Simulation summary

HSE06 hybrid DFT run on ordered InP₀.₂Sb₀.₈ (#160), -3% biaxial strain parallel to (0001) finished: volume = 31.7 Å³ per atom
r2SCANh+SOC run on ordered Cd₀.₂Zn₀.₈Se₀.₈Te₀.₂ (#160) finished: volume = 24.9 Å³ per atom
DFT (PBEsol) run on LuS₂ (#12) finished: volume = 20.9 Å³ per atom
r2SCAN meta-GGA run on CaY₂SnO₆ (#146) finished: volume = 13.9 Å³ per atom